PBE run on PtAg3CuAl3 (space group P4mm), on the lattice of PtNi3CuAl3 finished: density of states within about 0.2 eV of the Fermi energy = 0.208 states/eV per atom
PBEsol run on LaCsS2 (space group #166), under biaxial strain of +1% in the (0001) plane finished: lowest optical-branch frequency at the BZ center (negative for an imaginary mode) = 54.79 1/cm
LDA run on ScGe2SbTe5 (space group #156), under biaxial strain of -1% in the (0001) plane finished: E_strain = 1.664 meV per atom, half-trace of the in-plane stress tensor (compression negative) = -0.972 GPa
r2SCAN run on WCrB2 (space group #38) finished: density of states within about 0.2 eV of the Fermi energy = 0.500 states/eV per atom, mean Fermi speed = 4.617 10⁵ m/s
PBEsol run on ordered Mg0.6Zn0.4S0.6Se0.4 (space group #8) finished: electron band mass = 0.19 mₑ
PBE run on Ti2WHfSi4 (space group #6), under biaxial strain of +2% in the (010) plane finished: calculated electronic band gap = 0.0 eV
r2SCAN run on Pd6GeBi (space group #166) finished: cell parameter a = 4.508 angstrom, length of lattice vector c = 22.07 angstrom, mass density = 11.80 g/cc, average distance from each atom to its closest neighbor = 2.627 angstrom, minimum first-shell distance around Bi = 2.861 angstrom, largest Bi–ligand distance in the first coordination shell = 3.128 angstrom
GFN1-xTB (tight binding) run on CSi7 (space group #6) finished: volume per atom = 19 Å^3/atom
r2SCAN run on Al3Ag2 (space group #164) finished: cell parameter a = 4.352 angstrom, length of lattice vector c = 5.373 angstrom, mass density = 5.590 g/cc, average distance from each atom to its closest neighbor = 2.586 angstrom, minimum first-shell distance around Al = 2.562 angstrom, largest Al–ligand distance in the first coordination shell = 3.139 angstrom
PBE run on ordered Hf0.25Ti0.75N (space group #123), under biaxial strain of +3% in the (100) plane finished: length of lattice vector c = 8.917 angstrom, mass density = 7.353 g/cc, average distance from each atom to its closest neighbor = 2.144 angstrom, minimum first-shell distance around Ti = 2.068 angstrom, largest Ti–ligand distance in the first coordination shell = 2.391 angstrom, strain along the (100) plane normal = -1.693 %
r2SCAN run on LuOs2Si2 (space group I4/mmm), -3% biaxial strain in the (100) plane finished: calculated electronic band gap = 0.0 eV
LAK run on TaSbSe5 (space group #107) finished: calculated electronic band gap = 0.0 eV
rev-vdW-DF2 run on gallium nitride (GaN) (space group #194) finished: calculated direct gap E_g,dir = 1.631 eV [lab value: GaN (P63mc): band gap 3.4 eV (bulk)]
PBE0@PBE run on YCaBaAsO6 (space group #216) finished: calculated electronic band gap = 5.9 eV
LDA run on TlYTe2 (space group I4/mcm) finished: electron band mass = 0.23 mₑ
PET-OMat-S (machine-learned potential) run on GeSb2S2Te2 (space group #44) (remark: without LO-TO splitting) finished: highest optical phonon frequency at Γ = 298 1/cm
SCAN run on Ga3PAs2 (space group #156) (remark: doubtful: it includes the strain energy of another functional's geometry) finished: E_f = -0.4 eV atom⁻¹
rev-vdW-DF2 run on WSeTe (space group P-3m1), P-3m1 order with 0% unlike pairs finished: ΔE relative to the P-6m2 ordered structure (0% unlike pairs) = 0.224 meV per atom
PBE run on SnTl2F6 (space group #164) finished: compression modulus = 24 GPa
rev-vdW-DF2 run on hexagonal GST-147, under biaxial strain of +2.4% in the (0001) plane finished: lowest optical-branch frequency at the BZ center (negative for an imaginary mode) = -34.35 1/cm
LDA run on CuBr, sheet (remark: doubtful) finished: reciprocal of the direction-averaged inverse hole effective mass = 1.050 mₑ
PET-OMAD-S (machine-learned potential) run on MoGaAs (space group I4mm) (remark: without LO-TO splitting) finished: highest optical phonon frequency at Γ = 246 1/cm
MEAM (force field) run on Pt3Fe (space group P4/mmm), -0.8% uniaxial strain along [100] finished: E_strain = 0.377 meV per atom, longitudinal stress in uniaxial tension (+) or compression (−) = -1.049 GPa
r2SCAN run on SnPt3Nb3GeSi2 (space group #6), fixed Nb3Co3SnGeSi2 cell finished: average distance from each atom to its closest neighbor = 2.385 angstrom, mean first-shell distance at the Pt site = 2.485 angstrom
WC run on cubic perovskite NbSrO3, biaxially strained by +1% in the (001) plane, cell otherwise fixed finished: density of states within about 0.2 eV of the Fermi energy = 0.244 states/eV per atom, E_strain = 3.587 meV per atom, half-trace of the in-plane stress tensor (compression negative) = 4.295 GPa
SevenNet-0 (machine-learned potential) run on ordered In1.5Al0.5O3 (space group #148), R3 atomic arrangement with 12% mixed pairs finished: compression modulus = 164 GPa
PBE run on y-yttrium pyrosilicate finished: shortest Y–X distance (X any atom) = 2.216 angstrom
PBE+D3(BJ) run on ordered In0.75Ga0.25Se (space group #156), biaxially strained by +1% in the (11-20) plane, cell otherwise fixed finished: calculated electronic band gap = 0.3 eV
LDA run on ordered HTa0.5Nb0.5S3 (space group #146) finished: volume per atom = 16 Å^3/atom
PBEsol run on Hf3ZrO8 (space group P1), +1% biaxial strain in the (001) plane finished: volume per atom = 11 Å^3/atom
r2SCAN run on InBPSb (space group #160) finished: calculated electronic band gap = 0.7 eV
HSE06 run on ordered Si0.125Ge0.875 (space group #156) finished: calculated direct gap E_g,dir = 0.387 eV